Mg8Pd2Ag in C2/m by DFT-r2SCAN → average net Bader charge per Mg atom 1.40 e, average net Bader charge per Pd atom -4.01 e, average net Bader charge per Ag atom -3.16 e